First-principles data

Q: What does GGA-PBEsol give for orthorhombic CoV (space group Cmmm)?
A: The cell volume per atom is 11.3 Å³/atom.

Task: estimate the DD-RSH-CAM result for monoclinic tin tetrahydride (SnH₄) (space group C2/c).
Answer: theoretical lowest direct bandgap 8.778 eV

Q: What does LDA give for orthorhombic WMo₂TaN₄ (space group Amm2)?
A: The theoretical VBM–CBM gap is 0.00 eV.

Task: estimate the rVV10 result for monoclinic SrOBr (space group C2/m) (pressurized to 6 GPa) (remark: without LO-TO splitting).
Answer: highest optical phonon frequency at Γ 754 cm-1

Task: estimate the r²SCAN result for monoclinic VZrC (space group C2/m) (lattice parameters set to ZrTiC values).
Answer: mean nearest-neighbor separation 2.140 angstrom and mean bond length between the V site and its 3 nearest neighbours 2.052 angstrom

Q: What does GGA-PBEsol give for tetragonal AlIr₂Sr₂Si (space group P4mm)?
A: The N(E) within ~0.2 eV of E_F is 0.487 states/eV per atom, the G_VRH is 39.88 GPa, the VRH Young's modulus is 94.65 GPa, the c11 is 165.6 GPa, the c12 is 50.31 GPa and the c13 is 23.61 GPa.

Q: What does HSE give for orthorhombic ZnNi₄La (space group Cmmm)?
A: The theoretical VBM–CBM gap is 0.00 eV.

Task: estimate the LDA result for orthorhombic MgCa₂Te₂S (space group Immm) (remark: doubtful).
Answer: m_e* 0.44 mₑ

Q: What does r²SCAN give for tetragonal PdLa₂Mg₂ (space group I4/mmm)?
A: The cell volume per atom is 27.4 Å³/atom.

Q: What does Tersoff (force field) give for tetragonal Si₃C (space group P4̄m2) (biaxial ε_∥ = -0.8%, (001) plane) (remark: doubtful: it relaxed to a cell whose proportions differ from the given one's by over 8%)?
A: The E_strained − E_unstrained is 0.959 meV per atom and the mean in-plane stress σ_∥ (positive = tensile) is -1.366 GPa.

Task: estimate the MACE-MPA-0 (machine-learned potential) result for rhombohedral Li₃Cs₃P₂ (space group R3̄m).
Answer: lowest ω_opt(Γ) (< 0 if imaginary) 21.64 cm-1

Task: estimate the WC result for trigonal Cd₃MgS₄ (space group P3m1).
Answer: cell volume per atom 24.5 Å³/atom

Q: What does PBEsol+SOC give for hexagonal AuPtCa₂P₂ (space group P6̄m2) (biaxial ε_∥ = +4.5%, (001) plane)?
A: The theoretical VBM–CBM gap is 0.00 eV.

Q: What does LDA give for monoclinic ZrHfLa₂N₂O₄ (space group C2) (remark: doubtful: it includes the strain energy of another functional's geometry)?
A: The excess enthalpy over a mechanical mixture of I212121 LaHfNO₂ and I212121 LaZrNO₂ is -0.037 meV per atom.

Q: What does vdW-DF-C09 give for RbCaAuS2 (space group Cmme) (remark: doubtful: it relaxed to a cell whose proportions differ from the given one's by over 8%)?
A: The cell volume per atom is 27.7 Å³/atom.

Q: What does GGA-PBEsol give for orthorhombic Ni₂V (space group Immm) (lattice parameters set to MoNi₂ values)?
A: The electron-phonon mass enhancement parameter λ is 0.457 and the conduction-electron mean free path at 300 K is 3.981 nm.